DFT results

- La2Rh4PtGe3 in P-4m2, #115: r2SCAN meta-GGA real relative permittivity (n² − k²) at 633 nm -3.5, Im(ε) at 633 nm 18
- Ba4ScRu3O12 in R-3m: HSE06 hybrid DFT theoretical E_gap 1.53 eV
- Ba2Rh5Si4 in Fmmm, #69: r2SCAN meta-GGA ħω_p (intraband, unscreened) 3.13 eV, smallest eigenvalue of the unscreened plasma frequency tensor 2.02 eV, lowest plasmon energy 12.32 eV, opaque-surface solar absorptance α_sol 48 %, luminous transmittance T_lum for a 10 nm thin film 38 %, width of the photon-energy range with hyperbolic dispersion 0.00 eV
- ScIn(PO4)2 in I-4m2, #119: r2SCAN meta-GGA atomic volume 10.8 Å3/atom
- La2Ag2O2SeS in P4mm, #99: r2SCAN meta-GGA bulk modulus K 77 GPa
- La2AgAl3 in Cm, #8: r2SCAN meta-GGA average interband dielectric loss factor ε″ over the 800–2500 nm band 40
- La3CeO4Cl4 in Pmm2, #25: HSE06 hybrid DFT maximum absolute site-projected moment within Ce spheres 0.94 μB
- CuInF5 in C2/c, #15: r2SCAN+U E_f -2.39 eV/atom
- Rb2TeI2Br4 in I4/m, #87: r2SCAN+rVV10 shifted to the HSE06 gap refractive index in the long-wavelength limit 2.30, optical permittivity ε_opt 5.27, refractive index at 589 nm 2.62, optical anisotropy Δn in the long-wavelength limit 0.260, Δn(589 nm) 0.534, direct absorption onset at α = 1 μm⁻¹ 2.64 eV
- Sr6Ag5Sn in Cmmm, #65: r2SCAN meta-GGA optical reflectivity R at 450 nm 43 %, optical reflectivity R at 550 nm 49 %, optical reflectivity R at 633 nm 54 %, optical reflectivity R at 650 nm 55 %
- Y6CN2S2 in C2/m, #12: r2SCAN meta-GGA perceptual lightness L* 62, CIELAB a* -1, CIELAB b* (+ yellow, − blue) 11, chroma C* 11
- La4IrPtI2 in P2/m, #10: r2SCAN+rVV10 real relative permittivity (n² − k²) at 633 nm 0.55, Im(ε) at 633 nm 8.3